First-principles data

a single Sn adatom on W(211) by PBEsol -> d_min(adatom–W) at the saddle point of the lowest-energy hopping path 2.82 Å, z_TS − z_top(clean) for the lowest-barrier hop 1.63 Å, Bader charge in the transition state (TS) of the easiest hop -0.04 e, absolute value of the Hirshfeld-projected spin moment on the adatom, easiest-hop TS 0.00 μB